Relaxed structures from a DFT study of these cases:
- an O vacancy with added 2 H near the interface of amorphous HfO2 on amorphous SiO2
- an O vacancy near the interface of amorphous HfO2 on amorphous SiO2

They can include metastable forms and reference structures, such as a clean host or a free molecule. Learned potentials proposed many of the starting structures, and made any amorphous part.

A periodic cell (H2Hf40O149Si35, charge +2), relaxed in r2SCAN:
226
Lattice="11 0 0 0 11 0 0 0 24.3671" pbc="T T T"
O 7.049 3.709 0.116
Hf 8.042 7.383 0.074
Si 7.99 2.371 0.185
Hf 3.32 10.737 0.218
O 1.206 3.251 0.565
O 0.813 8.704 0.574
O 7.02 1.26 0.935
Hf 4.336 7.572 0.885
O 9.305 2.788 1.095
Hf 10.629 4.59 1.099
O 6.246 8.014 1.205
O 1.651 0.222 1.323
O 8.737 5.827 1.405
O 9.03 8.697 1.392
Hf 7.242 10.074 1.437
Hf 10.818 10.361 1.373
O 3.987 0.875 1.88
O 3.464 9.254 1.863
O 8.999 0.113 2.001
Hf 2.231 2.082 2.061
O 0.636 5.842 2.287
O 4.141 3.359 2.519
O 3.439 6.684 2.481
Hf 5.64 1.948 2.694
O 0.154 1.368 2.949
O 5.836 10.799 2.929
O 7.371 2.996 3
Hf 7.902 4.961 3.021
O 0.169 9.077 3.013
Hf 9.229 1.849 3.102
O 9.773 4.108 3.226
Hf 1.618 7.587 3.218
O 7.505 9.083 3.266
O 1.502 3.435 3.418
Hf 9.315 8.23 3.388
Hf 3.696 10.425 3.482
Hf 3.979 5.059 3.668
O 5.982 5.396 3.654
O 2.569 1.006 3.945
Hf 0.344 4.938 4.319
O 8.269 6.569 4.261
O 8.136 0.552 4.385
O 10.861 7.048 4.417
O 2.744 8.737 4.455
O 2.152 5.951 4.592
O 5.41 1.771 4.662
Hf 6.679 10.078 4.758
Hf 1.119 1.918 5.001
O 9.993 2.22 5.207
O 4.694 10.179 5.189
O 3.848 3.885 5.34
O 9.216 9.045 5.309
H 6.971 3.51 5.458
O 4.482 6.316 5.532
O 6.167 8.196 5.47
O 7.596 4.243 5.581
Hf 6.534 6.259 5.599
O 0.302 0.087 5.759
O 1.206 3.836 5.835
Hf 9.237 0.238 6.045
O 10.068 5.223 6.012
Hf 4.102 8.382 6.122
Hf 9.839 7.253 6.237
Hf 4.419 2.186 6.348
O 2.418 1.644 6.646
Hf 2.705 5.154 6.576
H 7.402 10.512 6.568
Hf 9.307 3.463 6.765
O 8.021 6.743 7.011
O 8.251 1.72 7.084
O 0.456 8.004 7.127
O 2.774 9.77 7.336
O 3.101 7.032 7.396
Hf 0.804 10.035 7.376
O 5.019 0.538 7.483
O 5.85 2.963 7.602
O 9.708 10.333 7.8
O 5.079 8.752 7.889
O 10.934 3.052 8.033
O 3.378 3.718 7.954
O 1.216 5.48 8.027
O 5.784 5.806 8.112
Hf 6.71 1.183 8.407
Hf 1.835 2.268 8.543
O 8.766 4.226 8.578
O 0.823 0.522 8.746
Hf 1.692 7.376 8.82
Hf 7.766 6.069 8.93
Hf 4.059 10.336 8.924
Hf 5.057 4.099 9.247
O 9.78 6.527 9.216
Hf 10.813 4.684 9.32
O 3.371 1.292 9.446
Hf 4.914 7.388 9.355
O 0.456 8.948 9.506
O 3.192 8.51 9.636
O 6.135 10.507 9.589
O 8.46 1.306 9.68
O 6.962 7.661 9.772
Hf 10.011 10.938 9.771
O 3.73 5.832 9.909
O 5.989 2.281 10.039
O 6.82 4.729 10.237
O 1.368 3.526 10.279
O 1.028 6.253 10.507
O 9.066 9.339 10.641
Hf 7.975 3.079 10.666
Hf 10.398 7.742 10.868
O 3.976 3.663 11.011
O 9.853 3.784 10.978
Hf 7.06 9.383 11.029
O 10.809 0.921 11.22
O 3.899 10.594 11.226
O 5.131 8.349 11.268
Hf 4.148 1.678 11.408
Hf 2.582 5.08 11.501
O 8.971 6.688 11.851
Hf 0.264 2.639 11.963
O 7.378 10.964 12.129
Si 4.187 9.322 12.191
O 2.355 1.901 12.342
O 7.811 2.52 12.497
O 0.352 7.958 12.539
O 5.414 1.57 12.872
O 1.085 4.368 12.987
O 3.513 5.938 12.995
O 7.276 8.239 12.971
O 2.941 8.707 13.001
Si 6.989 1.225 13.057
Si 8.407 7.071 13.3
O 5.249 9.765 13.368
O 0.342 1.935 13.826
Si 1.87 1.45 13.874
O 2.028 10.882 13.985
O 7.733 5.857 14.113
Si 0.072 7.659 14.1
O 9.696 4.192 14.239
Si 6.181 8.697 14.155
O 9.466 7.815 14.28
Si 0.283 4.614 14.444
Si 4.348 6.061 14.377
O 5.381 7.334 14.404
Si 2.331 9.37 14.372
O 7.409 0.93 14.581
O 5.09 4.63 14.586
O 0.474 6.199 14.617
O 2.834 2.211 14.89
O 0.975 8.704 14.919
Si 8.431 4.774 15.115
O 7.062 9.408 15.303
O 3.425 9.312 15.551
O 7.251 3.82 15.715
O 3.488 6.31 15.741
O 0.741 3.939 15.831
Si 7.679 10.879 15.762
Si 5.634 3.927 15.955
O 9.234 10.951 16.236
O 4.981 2.469 16.265
Si 3.428 2.029 16.387
O 9.153 5.478 16.373
O 3.108 0.534 16.879
O 0.329 1.479 16.852
Si 3.381 9.963 17.034
O 6.868 0.302 17.081
Si 0.926 2.988 17.129
O 5.1 4.846 17.199
Si 4.217 6.221 17.2
O 2.531 2.954 17.372
Si 10.028 0.696 17.453
O 5.322 7.376 17.455
O 4.794 9.863 17.719
Si 8.96 5.752 17.948
O 2.384 9.104 17.965
O 9.17 1.847 18.24
O 7.647 6.595 18.18
Si 6.187 10.4 18.214
O 3.098 6.496 18.338
O 0.189 3.509 18.481
O 10.233 6.58 18.477
Si 6.461 7.545 18.594
O 7.027 9.065 18.583
O 10.385 10.61 18.608
O 8.739 4.379 18.761
Si 2.611 7.898 19.035
Si 9.711 3.142 19.064
O 5.969 0.303 19.513
O 1.227 7.644 19.765
Si 10.688 7.251 19.863
O 5.931 7.114 20.071
Si 9.886 10.212 20.102
O 3.667 8.378 20.187
O 9.858 8.602 20.22
O 8.419 10.796 20.441
Si 7.018 0.549 20.692
O 9.688 2.901 20.685
O 7.208 2.135 20.818
O 10.498 6.165 21.066
Si 4.739 7.549 21.075
O 10.899 10.869 21.195
Si 8.374 2.882 21.636
O 3.961 6.272 21.704
O 6.33 0.005 22.044
O 7.835 4.348 22.046
O 5.411 8.501 22.239
Si 0.422 0.321 22.639
O 0.989 1.857 22.6
Si 10.688 6.56 22.622
O 1.053 7.49 22.625
O 5.21 4.201 22.686
O 2.601 4.094 22.77
Si 3.884 5.127 22.861
Si 6.13 9.742 22.987
O 1.73 10.277 22.979
O 8.552 2.063 23.053
O 9.445 7.431 23.117
Si 6.689 4.629 23.164
Si 1.977 2.789 23.499
Si 1.599 8.664 23.55
O 6.744 6.165 23.58
O 10.8 5.312 23.669
O 3.199 8.606 23.847
O 7.512 9.352 23.761
O 10.453 0.033 23.879
O 3.085 1.78 24.133
O 3.914 5.894 24.282
O 5.285 10.263 24.3

A periodic cell (H2Hf40O149Si35, charge +3, net moment 1 μB), relaxed in r2SCAN:
226
Lattice="11 0 0 0 11 0 0 0 24.3671" pbc="T T T"
Hf 8.024 7.386 0.039
O 7.038 3.698 0.145
Si 7.983 2.356 0.182
Hf 3.271 10.711 0.238
O 0.776 8.635 0.499
O 1.183 3.25 0.627
O 7.025 1.236 0.942
Hf 4.32 7.559 0.893
O 9.298 2.783 1.094
Hf 10.59 4.609 1.061
O 6.229 8.018 1.221
O 1.568 0.201 1.335
O 8.734 5.797 1.338
Hf 10.773 10.243 1.271
O 9.023 8.673 1.39
Hf 7.24 10.067 1.442
O 3.936 0.841 1.911
O 3.4 9.223 1.885
O 9.039 0.101 2.004
Hf 2.193 2.043 2.099
O 0.6 5.821 2.317
O 4.107 3.324 2.513
O 3.416 6.667 2.499
Hf 5.62 1.931 2.691
Hf 7.859 4.935 2.933
O 5.823 10.793 2.926
O 0.193 1.51 3.018
O 7.364 2.961 3.004
O 0.176 9.039 2.984
Hf 9.231 1.841 3.1
O 9.743 4.106 3.222
Hf 1.643 7.59 3.261
O 7.525 9.101 3.276
Hf 9.319 8.222 3.412
Hf 3.688 10.401 3.499
O 1.602 3.482 3.598
O 5.946 5.359 3.614
Hf 3.935 5.018 3.655
O 2.53 0.95 3.966
O 8.236 6.538 4.167
Hf 0.279 4.977 4.297
O 8.154 0.541 4.397
O 10.852 7.056 4.461
O 2.75 8.735 4.496
O 2.134 5.954 4.634
O 5.394 1.786 4.663
Hf 6.68 10.092 4.76
Hf 1.078 1.819 5.038
O 9.984 2.209 5.246
O 4.699 10.198 5.204
O 9.224 9.001 5.346
H 6.937 3.503 5.382
O 3.859 3.911 5.368
O 4.49 6.34 5.535
Hf 6.549 6.267 5.525
O 6.179 8.21 5.461
O 7.556 4.23 5.564
O 0.291 0.035 5.783
O 1.234 3.831 5.81
O 10.08 5.199 6.01
Hf 9.225 0.212 6.083
Hf 4.138 8.415 6.154
Hf 9.875 7.249 6.307
Hf 4.426 2.199 6.374
Hf 2.803 5.236 6.602
H 7.409 10.48 6.562
O 2.424 1.654 6.654
Hf 9.218 3.459 6.753
O 8.011 6.696 6.971
O 8.232 1.696 7.106
O 0.513 8.01 7.138
O 2.784 9.795 7.362
Hf 0.812 10.032 7.446
O 5.031 0.557 7.497
O 3.193 7.058 7.466
O 5.852 2.982 7.633
O 9.705 10.323 7.836
O 10.992 3.12 7.889
O 5.109 8.793 7.909
O 3.387 3.74 7.96
O 1.249 5.509 7.97
O 5.771 5.813 8.153
Hf 6.699 1.21 8.455
Hf 1.857 2.28 8.568
O 8.78 4.224 8.576
O 0.792 0.57 8.77
Hf 7.757 6.082 8.924
Hf 1.727 7.382 8.852
Hf 4.078 10.355 8.955
O 9.796 6.558 9.115
Hf 5.056 4.119 9.278
Hf 10.826 4.7 9.27
Hf 4.918 7.406 9.359
O 3.387 1.313 9.458
O 0.483 8.954 9.503
O 6.145 10.536 9.616
O 8.467 1.349 9.7
O 3.204 8.543 9.657
O 6.976 7.688 9.751
Hf 9.99 10.978 9.807
O 3.708 5.865 9.929
O 5.99 2.311 10.079
O 1.354 3.527 10.243
O 6.833 4.752 10.249
O 1.005 6.235 10.469
O 9.076 9.353 10.649
Hf 7.984 3.113 10.702
Hf 10.385 7.74 10.838
O 9.87 3.815 10.948
O 3.966 3.686 11.031
Hf 7.067 9.39 11.053
O 3.919 10.617 11.239
O 10.803 0.935 11.258
O 5.141 8.365 11.264
Hf 4.154 1.697 11.441
Hf 2.585 5.101 11.532
O 8.935 6.683 11.775
Hf 0.262 2.665 11.973
O 7.397 10.976 12.139
Si 4.195 9.332 12.197
O 2.348 1.929 12.344
O 7.834 2.531 12.522
O 0.356 7.89 12.5
O 5.432 1.584 12.888
O 1.097 4.389 12.988
O 3.525 5.961 13.009
O 7.269 8.225 12.956
O 2.931 8.723 12.976
Si 7.006 1.233 13.079
Si 8.392 7.038 13.246
O 5.262 9.759 13.374
O 0.344 1.972 13.835
Si 1.866 1.468 13.88
O 7.724 5.812 14.043
O 2.013 10.897 13.953
Si 0.068 7.636 14.071
O 9.714 4.198 14.232
O 9.459 7.767 14.221
Si 6.197 8.695 14.165
Si 2.303 9.384 14.344
Si 4.359 6.066 14.398
O 5.399 7.334 14.432
Si 0.297 4.617 14.463
O 7.412 0.933 14.601
O 5.089 4.626 14.588
O 0.497 6.201 14.634
O 2.846 2.208 14.893
O 0.934 8.727 14.863
Si 8.427 4.77 15.09
O 7.102 9.407 15.291
O 3.39 9.309 15.521
O 7.256 3.814 15.7
O 0.751 3.944 15.849
O 3.492 6.306 15.755
Si 7.73 10.872 15.763
Si 5.64 3.915 15.954
O 9.299 10.961 16.183
O 4.999 2.45 16.259
O 9.125 5.514 16.337
Si 3.443 2.018 16.392
O 3.109 0.527 16.881
O 0.369 1.479 16.855
Si 3.406 9.956 17.005
O 6.985 0.27 17.126
Si 0.954 2.989 17.145
O 5.104 4.828 17.2
Si 4.205 6.193 17.222
Si 10.058 0.695 17.43
O 2.56 2.959 17.373
O 5.289 7.358 17.516
O 4.868 9.87 17.576
Si 8.951 5.756 17.922
O 2.449 9.092 17.969
O 9.2 1.843 18.222
O 7.621 6.562 18.189
Si 6.216 10.374 18.206
O 3.071 6.454 18.351
O 10.215 6.606 18.439
O 0.218 3.5 18.502
Si 6.447 7.51 18.636
O 7.008 9.028 18.639
O 10.377 10.591 18.58
O 8.764 4.373 18.723
Si 2.617 7.875 19.032
Si 9.727 3.138 19.054
O 5.946 0.276 19.501
O 1.212 7.664 19.736
Si 10.674 7.263 19.83
O 5.935 7.064 20.117
Si 9.877 10.216 20.077
O 3.669 8.338 20.198
O 9.847 8.607 20.219
O 8.415 10.807 20.43
Si 6.997 0.536 20.677
O 9.662 2.901 20.677
O 7.177 2.124 20.816
O 10.476 6.162 21.024
Si 4.732 7.515 21.1
O 10.91 10.887 21.152
Si 8.349 2.872 21.625
O 3.945 6.25 21.743
O 6.314 10.987 22.034
O 7.809 4.334 22.06
O 5.395 8.477 22.266
Si 0.408 0.31 22.608
O 0.962 1.851 22.644
Si 10.686 6.547 22.576
O 1.057 7.471 22.556
O 5.187 4.171 22.725
O 2.579 4.077 22.82
Si 3.866 5.104 22.895
O 8.533 2.056 23.049
Si 6.096 9.741 22.991
O 1.72 10.266 22.968
O 9.446 7.409 23.107
Si 6.669 4.61 23.181
Si 1.946 2.779 23.548
Si 1.597 8.635 23.492
O 10.819 5.304 23.633
O 6.719 6.149 23.598
O 7.484 9.357 23.773
O 10.41 10.978 23.817
O 3.184 8.589 23.85
O 3.04 1.764 24.197
O 3.903 5.873 24.318
O 5.24 10.265 24.3

A periodic cell (H2Hf40O149Si35, charge +3, net moment 1 μB), relaxed in r2SCAN:
226
Lattice="11 0 0 0 11 0 0 0 24.3671" pbc="T T T"
Si 8.054 2.39 0.209
O 7.122 3.753 0.199
Hf 3.29 10.742 0.324
O 0.882 8.628 0.492
O 1.2 3.281 0.554
Hf 4.364 7.589 0.923
O 7.109 1.258 0.971
Hf 10.688 4.676 1.049
O 9.363 2.83 1.109
O 6.276 8.06 1.179
Hf 10.829 10.222 1.194
O 8.796 5.888 1.274
O 9.093 8.733 1.321
O 1.546 0.28 1.392
Hf 7.313 10.102 1.42
O 3.43 9.278 1.944
O 9.194 0.172 2.009
O 3.995 0.848 1.96
Hf 2.304 2.189 2.094
O 0.587 6.001 2.263
O 4.303 3.292 2.427
O 3.442 6.716 2.517
Hf 5.727 1.908 2.748
Hf 7.867 4.952 2.793
O 0.2 9.061 2.978
O 5.879 10.755 2.963
Hf 9.31 1.899 3.112
O 7.463 2.959 3.055
O 1.981 3.945 3.141
O 0.348 1.897 3.15
O 9.78 4.192 3.176
O 7.596 9.049 3.179
Hf 1.673 7.632 3.259
Hf 9.381 8.164 3.334
Hf 3.822 4.948 3.544
O 5.968 5.308 3.535
Hf 3.749 10.47 3.566
O 2.602 1.065 4.016
O 8.24 6.486 4.099
Hf 0.37 4.962 4.238
O 8.178 0.523 4.337
O 10.843 7.039 4.452
O 2.804 8.795 4.524
O 5.398 1.796 4.71
O 2.119 6.052 4.666
Hf 6.811 9.959 4.722
Hf 1.075 1.793 5.122
O 9.937 2.156 5.28
O 3.866 3.925 5.324
O 9.139 8.957 5.287
O 4.81 10.177 5.29
H 6.946 3.426 5.369
Hf 6.532 6.164 5.404
O 6.185 8.131 5.429
O 4.494 6.296 5.518
O 1.235 3.767 5.651
O 7.48 4.173 5.688
O 0.277 0.009 5.803
O 10.063 5.152 5.981
Hf 9.191 0.216 6.065
Hf 4.144 8.299 6.117
Hf 9.82 7.181 6.249
Hf 4.378 2.311 6.368
Hf 2.694 5.177 6.544
H 5.01 10.852 6.582
O 2.45 1.628 6.71
Hf 9.222 3.44 6.754
O 7.968 6.624 6.934
O 8.151 1.639 7.105
O 0.442 7.954 7.128
O 5.026 0.465 7.386
O 3.131 7.007 7.427
O 2.732 9.779 7.393
Hf 0.754 9.965 7.457
O 5.777 2.905 7.72
O 9.648 10.317 7.833
O 3.354 3.735 7.94
O 5.049 8.764 7.91
O 10.938 3.035 7.976
O 1.197 5.453 7.983
O 5.716 5.779 8.206
Hf 6.695 1.203 8.534
Hf 1.821 2.241 8.588
O 8.739 4.186 8.592
O 0.793 0.508 8.796
Hf 1.679 7.317 8.826
Hf 7.725 6.049 8.887
Hf 3.973 10.267 9.002
O 9.753 6.509 9.154
Hf 5.008 4.109 9.314
Hf 10.788 4.651 9.291
O 3.432 1.277 9.421
Hf 4.899 7.362 9.364
O 0.448 8.91 9.485
O 6.081 10.519 9.6
O 8.431 1.346 9.702
O 6.954 7.664 9.739
O 3.157 8.482 9.671
Hf 9.961 10.956 9.803
O 3.674 5.834 9.945
O 5.98 2.297 10.143
O 1.341 3.494 10.269
O 6.803 4.745 10.268
O 0.978 6.21 10.486
O 9.049 9.33 10.64
Hf 7.962 3.13 10.723
Hf 10.366 7.712 10.847
O 9.853 3.795 10.985
Hf 7.042 9.36 11.044
O 3.93 3.653 11.054
O 3.851 10.574 11.248
O 10.754 0.914 11.26
O 5.117 8.347 11.263
Hf 4.14 1.663 11.438
Hf 2.547 5.077 11.545
O 8.939 6.671 11.823
Hf 0.246 2.63 11.993
O 7.363 10.974 12.095
Si 4.173 9.302 12.213
O 2.327 1.882 12.339
O 7.798 2.527 12.535
O 0.338 7.929 12.507
O 5.399 1.549 12.897
O 1.08 4.358 12.997
O 3.498 5.935 13.016
O 7.266 8.229 12.96
O 2.936 8.679 13.022
Si 6.98 1.215 13.061
Si 8.394 7.051 13.283
O 5.254 9.753 13.366
O 0.337 1.921 13.846
Si 1.866 1.436 13.886
O 2.049 10.871 13.984
O 7.726 5.833 14.089
Si 0.064 7.653 14.078
O 9.7 4.184 14.232
O 9.457 7.798 14.25
Si 6.182 8.686 14.164
Si 4.345 6.053 14.394
O 5.382 7.324 14.404
Si 2.327 9.358 14.389
Si 0.28 4.616 14.46
O 7.411 0.898 14.57
O 5.088 4.622 14.588
O 0.477 6.2 14.606
O 2.84 2.209 14.883
O 0.952 8.708 14.898
Si 8.426 4.759 15.104
O 7.077 9.39 15.302
O 3.423 9.292 15.564
O 7.254 3.801 15.702
O 0.747 3.947 15.841
O 3.495 6.305 15.76
Si 7.701 10.863 15.758
Si 5.64 3.917 15.956
O 9.259 10.962 16.207
O 4.99 2.458 16.26
Si 3.437 2.021 16.382
O 9.142 5.477 16.356
O 0.347 1.485 16.845
O 3.114 0.526 16.866
Si 3.403 9.961 17.042
O 6.904 0.294 17.079
Si 0.944 2.99 17.136
O 5.121 4.841 17.201
Si 4.234 6.214 17.217
Si 10.042 0.702 17.436
O 2.549 2.954 17.366
O 5.329 7.38 17.471
O 4.822 9.879 17.718
Si 8.963 5.75 17.934
O 2.421 9.101 17.984
O 9.195 1.848 18.244
O 7.644 6.578 18.184
Si 6.219 10.402 18.216
O 3.12 6.482 18.362
O 10.234 6.598 18.433
O 0.217 3.508 18.491
Si 6.475 7.545 18.604
O 7.051 9.062 18.589
O 10.38 10.594 18.571
O 8.767 4.38 18.759
Si 2.633 7.889 19.048
Si 9.737 3.143 19.069
O 6.02 0.314 19.511
O 1.229 7.65 19.736
Si 10.691 7.263 19.819
O 5.953 7.125 20.088
Si 9.917 10.218 20.078
O 3.668 8.355 20.227
O 9.865 8.609 20.204
O 8.471 10.823 20.482
Si 7.056 0.569 20.697
O 9.718 2.912 20.695
O 7.24 2.158 20.826
O 10.507 6.172 21.022
Si 4.77 7.554 21.102
O 0.004 10.869 21.111
Si 8.408 2.893 21.647
O 4.031 6.27 21.767
O 6.335 0.051 22.045
O 7.877 4.354 22.091
O 5.441 8.533 22.248
O 1.131 7.501 22.527
Si 0.497 0.308 22.566
O 1.068 1.841 22.592
Si 10.747 6.593 22.558
O 2.66 4.089 22.811
O 5.258 4.179 22.765
Si 3.939 5.122 22.916
Si 6.108 9.803 22.995
O 1.802 10.276 22.97
O 8.575 2.078 23.073
O 9.517 7.483 23.07
Si 6.735 4.636 23.207
Si 2.003 2.792 23.527
Si 1.692 8.644 23.477
O 10.878 5.36 23.616
O 6.772 6.185 23.576
O 7.515 9.426 23.758
O 10.47 10.977 23.75
O 3.266 8.607 23.874
O 3.082 1.801 24.249
O 3.968 5.894 24.343
Hf 8.075 7.442 24.344
O 5.262 10.323 24.308

A periodic cell (H2Hf40O149Si35, charge +4), relaxed in r2SCAN:
226
Lattice="11 0 0 0 11 0 0 0 24.3671" pbc="T T T"
Hf 8.011 7.509 0.019
Si 8.083 2.412 0.229
O 7.266 3.838 0.241
Hf 3.367 10.683 0.224
O 1.381 3.233 0.472
Hf 4.391 7.509 0.827
O 7.028 1.34 0.911
O 1.044 8.631 0.891
Hf 10.85 4.375 1.133
O 6.241 8.156 1.097
O 9.425 2.713 1.164
O 9.072 8.876 1.242
Hf 7.228 10.159 1.312
O 1.73 0.284 1.442
Hf 10.822 10.471 1.579
O 8.617 6.335 1.773
O 3.641 9.282 1.815
O 4.117 0.881 1.855
Hf 2.484 2.162 1.962
O 8.903 0.176 2.065
O 0.677 5.817 2.234
O 3.457 6.704 2.445
O 4.172 3.392 2.535
Hf 5.686 1.955 2.749
O 5.912 10.803 2.924
O 7.379 3.025 3.029
Hf 7.878 5.026 3.122
Hf 1.542 7.621 3.061
Hf 9.219 7.993 3.088
O 7.478 8.956 3.115
O 10.995 9.046 3.07
O 10.979 1.004 3.197
Hf 9.171 1.848 3.167
O 1.271 3.309 3.191
O 9.739 4.136 3.205
Hf 3.7 10.421 3.441
Hf 4 5.143 3.685
O 5.984 5.431 3.734
O 2.673 1.114 3.904
Hf 0.353 4.915 4.259
O 10.797 6.991 4.306
O 2.694 8.759 4.346
O 8.245 6.551 4.444
O 8.014 0.527 4.519
O 2.135 5.92 4.528
Hf 6.739 9.908 4.612
O 5.469 1.841 4.721
Hf 1.127 1.837 4.926
O 4.75 10.113 5.098
O 9.961 2.14 5.262
O 3.839 3.885 5.321
O 9.006 9.083 5.292
H 6.902 3.512 5.409
O 4.422 6.324 5.524
O 6.165 8.14 5.522
O 7.57 4.194 5.595
O 1.206 3.771 5.709
Hf 6.482 6.209 5.76
O 0.428 10.979 5.766
Hf 9.448 0.037 5.884
O 10.069 5.17 5.994
H 7.461 1.601 6.085
Hf 9.757 7.241 6.093
Hf 4.055 8.382 6.079
Hf 4.382 2.187 6.366
Hf 2.669 5.129 6.537
O 2.394 1.625 6.637
Hf 9.345 3.481 6.742
O 7.998 1.514 6.898
O 8.051 6.734 7.06
O 0.358 7.971 7.064
O 3.021 7.019 7.337
O 2.763 9.765 7.286
O 5.048 0.479 7.431
Hf 0.816 9.953 7.477
O 5.798 2.942 7.662
O 9.639 10.408 7.729
O 3.345 3.701 7.931
O 5.037 8.723 7.857
O 10.911 3.011 7.995
O 1.179 5.417 7.998
O 5.793 5.805 8.034
Hf 1.819 2.231 8.543
O 8.742 4.193 8.545
Hf 6.575 1.189 8.555
O 0.776 0.496 8.787
Hf 1.648 7.294 8.79
Hf 4.025 10.291 8.917
Hf 7.785 6.074 8.96
Hf 5.001 4.104 9.27
Hf 10.797 4.638 9.336
O 9.775 6.47 9.287
Hf 4.893 7.368 9.337
O 3.384 1.262 9.415
O 0.436 8.909 9.431
O 8.427 1.383 9.554
O 3.15 8.468 9.587
O 6.062 10.484 9.615
O 6.939 7.667 9.75
Hf 9.922 10.968 9.765
O 3.727 5.796 9.872
O 5.933 2.295 10.125
O 6.785 4.741 10.221
O 1.33 3.467 10.264
O 1.029 6.217 10.501
O 9.041 9.315 10.594
Hf 7.954 3.115 10.673
Hf 10.401 7.738 10.889
O 3.921 3.632 11.011
O 9.834 3.77 10.982
Hf 7.032 9.338 11.081
O 10.674 0.911 11.235
O 5.088 8.311 11.238
O 3.839 10.554 11.219
Hf 4.109 1.638 11.435
Hf 2.549 5.052 11.527
O 9.008 6.67 11.876
O 7.429 0.014 11.995
Hf 0.236 2.6 12.002
Si 4.178 9.294 12.191
O 2.309 1.858 12.347
O 7.774 2.55 12.488
O 0.383 7.988 12.533
O 5.412 1.506 12.858
O 7.307 8.214 12.948
Si 7.005 1.206 13.01
O 1.07 4.336 12.975
O 3.492 5.921 12.981
O 2.996 8.681 13.08
Si 8.45 7.065 13.33
O 5.336 9.751 13.275
O 0.32 1.873 13.839
Si 1.859 1.418 13.906
O 2.08 10.859 14.018
Si 0.114 7.673 14.102
Si 6.2 8.666 14.133
O 9.687 4.192 14.221
O 7.755 5.881 14.158
O 5.369 7.326 14.341
O 9.508 7.84 14.278
Si 0.271 4.612 14.444
Si 4.336 6.055 14.364
O 7.508 0.848 14.486
Si 2.392 9.358 14.451
O 5.083 4.631 14.574
O 0.493 6.193 14.577
O 2.815 2.22 14.894
O 1.025 8.683 14.952
Si 8.438 4.762 15.139
O 7.098 9.349 15.27
O 3.484 9.322 15.635
O 7.241 3.817 15.711
O 3.483 6.335 15.721
Si 7.658 10.845 15.73
O 0.726 3.917 15.812
Si 5.625 3.95 15.961
O 4.945 2.513 16.285
Si 3.401 2.048 16.404
O 9.192 5.426 16.399
O 9.151 10.927 16.36
O 6.645 0.297 16.879
O 3.095 0.545 16.881
O 0.267 1.478 16.885
Si 0.88 2.988 17.134
Si 3.36 9.984 17.124
O 5.122 4.909 17.185
Si 4.228 6.276 17.18
O 2.483 2.954 17.384
O 5.321 7.456 17.392
Si 9.99 0.692 17.536
Si 8.946 5.756 17.963
O 2.325 9.106 18.002
O 4.689 9.918 17.976
O 7.666 6.675 18.084
Si 6.154 10.482 18.166
O 9.127 1.844 18.318
O 3.117 6.529 18.329
O 0.129 3.551 18.457
O 10.226 6.537 18.544
Si 6.484 7.633 18.512
O 7.041 9.161 18.491
O 10.398 10.626 18.698
O 8.668 4.397 18.793
Si 9.673 3.175 19.084
Si 2.594 7.897 19.063
O 6.138 0.519 19.371
O 1.23 7.61 19.823
Si 10.693 7.212 19.921
O 5.976 7.203 19.998
O 3.643 8.342 20.236
Si 9.892 10.175 20.174
O 9.847 8.56 20.266
O 8.446 10.801 20.522
Si 7.068 0.62 20.653
O 9.73 2.966 20.712
O 7.261 2.189 20.91
Si 4.784 7.531 21.038
O 10.563 6.119 21.137
O 10.894 10.759 21.325
Si 8.44 2.945 21.685
O 4.123 6.183 21.663
O 6.229 0.001 21.884
O 7.908 4.413 22.12
O 5.432 8.467 22.238
O 1.068 1.747 22.61
Si 0.424 0.241 22.747
O 2.715 4.003 22.651
Si 10.689 6.464 22.701
O 5.317 4.131 22.814
Si 3.978 5.061 22.828
O 1.047 7.383 22.87
Si 6.117 9.78 22.881
O 8.644 2.126 23.104
O 9.45 7.365 23.134
O 1.695 10.172 23.149
Si 6.775 4.658 23.253
Si 2.105 2.71 23.393
O 7.527 9.439 23.643
O 6.72 6.191 23.683
Si 1.632 8.569 23.744
O 10.712 5.203 23.762
O 3.258 8.552 23.854
O 10.495 0.045 24.038
O 3.192 1.743 24.12
O 3.888 5.83 24.249
O 5.317 10.365 24.2
